According to LAK on r²SCAN geometries, a Ga atom (bonded to 4 O; 3.69 Å from the defect) at interstitial H (charge -1; as H on metal; nearest metals Zn at 1.7 Å, Zn at 1.7 Å, Zn at 2.6 Å, Zn at 2.8 Å and Zn at 3.3 Å) in amorphous InGaZnO4 (remark: such values missed their lab check; a learned potential made the glass; usually not the lowest form at this charge; includes a lasting rearrangement of the glass) has a ⁷¹Ga quadrupolar coupling constant C_Q of -18.5 MHz.